First-principles data

formula  symmetry  functional  result
ScCoIn5  P4/mmm  r2SCAN+rVV10  electronic density of states near the Fermi level (within about 0.4 eV) 0.379 states/eV per atom
monoclinic Zr-Sc-Ir-In compound Zr3ScIr6In4  Pm, no. 6  MACE-MPA-0 (machine-learned potential)  volume per atom 19.0 Å³ per atom